First-principles data

Crystal  Case  Theory  Remark  Result
CH2C(CH2)CHO on Ru(10-11)  -  rev-vdW-DF2  this method missed its lab check  formation energy referenced to gas-phase CH4, H2O and H2 2.48 eV
Mo(CH3C(O)CC(CH3)O) fragment adsorbed on the (110) surface of molybdenum  -  r²SCAN+rVV10//rev-vdW-DF2  the same calculation in rev-vdW-DF2 missed its lab check  ΔEf [Mo(s), CH4(g), H2O(g), H2(g) reference] 4.39 eV
N_O defect in melt-quenched amorphous InGaZnO4 (quench rate: 3 K/ps)  O site, originally CN = 3 with r(O–Ga) = 1.89, 1.89, 1.92 Å, EC − EF = 0, w.r.t. ½N2 and ½O2  DD-PBE0  a learned potential made the glass; not checked against measurements, and a related check on crystals missed; one site in one model; includes a lasting rearrangement of the glass  ΔEf (charge +1) 5.49 eV